rVV10 run on α-PtO2 (P-3m1), +3.6% biaxial strain in the (0001) plane finished: energy relative to the unstrained cell = 36.32 meV/atom, mean in-plane stress, positive in tension = 13.66 GPa
PET-OMat-S+D3(BJ) (machine-learned potential) run on Si2GeO6 (C222, #21), -0.8% uniaxial strain along [100] finished: energy relative to the unstrained cell = 0.314 meV/atom, uniaxial stress, positive in tension = -0.888 GPa
PET-OMat-S (machine-learned potential) run on Hf3VAlSi3 (Pm), +3.6% uniaxial strain along [010], other dimensions held finished: energy relative to the unstrained cell = 15.31 meV/atom, uniaxial stress, positive in tension = 7.866 GPa
GGA-PBEsol run on rock-salt tin(II) selenide (Fm-3m, #225), +0.8% biaxial strain in the (001) plane finished: energy relative to the unstrained cell = 1.342 meV/atom, mean in-plane stress, positive in tension = 1.194 GPa
PET-OMat-S+D3(BJ) (machine-learned potential) run on W2S3Te (Imm2), +1% uniaxial strain along [100] finished: energy relative to the unstrained cell = 0.989 meV/atom, uniaxial stress, positive in tension = 1.615 GPa
MACE-MPA-0+D3(BJ) (machine-learned potential) run on Ga5InSe4S2 (Cm, #8), +3.6% biaxial strain in the (100) plane finished: energy relative to the unstrained cell = 8.739 meV/atom, mean in-plane stress, positive in tension = 1.323 GPa
PET-OMat-S (machine-learned potential) run on Ni7Fe (Cmmm, #65), +2.4% uniaxial strain along [001], other dimensions held finished: energy relative to the unstrained cell = 6.077 meV/atom, uniaxial stress, positive in tension = 7.178 GPa
PET-OMat-S (machine-learned potential) run on Co4Mn3 (R-3m, #166), -2% biaxial strain in the (0001) plane finished: energy relative to the unstrained cell = 16.53 meV/atom, mean in-plane stress, positive in tension = -14.45 GPa
MACE-MPA-0 (machine-learned potential) run on NbZr2HfO8 (Pmm2, #25), -0.8% uniaxial strain along [001] finished: energy relative to the unstrained cell = 0.683 meV/atom, uniaxial stress, positive in tension = -2.435 GPa
PBE+D3(BJ) run on MoW2TaSe8 (Pmm2, #25), -2% biaxial strain in the (010) plane finished: energy relative to the unstrained cell = 11.79 meV/atom, mean in-plane stress, positive in tension = -4.789 GPa
MACE-MPA-0 (machine-learned potential) run on MnCuMg14O16 (P4/mmm, #123), -1.6% biaxial strain in the (001) plane finished: energy relative to the unstrained cell = 4.283 meV/atom, mean in-plane stress, positive in tension = -4.575 GPa
LDA run on W2Nb2Se7Te (Cm, #8), -3% biaxial strain in the (100) plane finished: energy relative to the unstrained cell = 24.33 meV/atom, mean in-plane stress, positive in tension = -6.126 GPa
CHGNet 0.3.0 (machine-learned potential) run on Li2MgMn3O8 (R-3m), -2.4% biaxial strain in the (0001) plane finished: energy relative to the unstrained cell = 8.401 meV/atom, mean in-plane stress, positive in tension = -5.662 GPa
PBEsol+D3(BJ) run on CdGeN2 (P3m1), +3% biaxial strain in the (10-10) plane (remark: doubtful: it includes the strain energy of another functional's geometry) finished: energy relative to the unstrained cell = 26.25 meV/atom
PET-OMAD-S (machine-learned potential) run on InGaPSb (Pmm2, #25), +1% biaxial strain in the (001) plane finished: energy relative to the unstrained cell = 1.249 meV/atom, mean in-plane stress, positive in tension = 0.707 GPa
GGA-PBE run on GeBi2Se2Te2, two-dimensional structure, +2% uniaxial strain in its plane, at right angles to a shortest lattice vector, other dimensions held finished: energy relative to the unstrained cell = 2.085 meV/atom, uniaxial stress, positive in tension = 1.584 N/m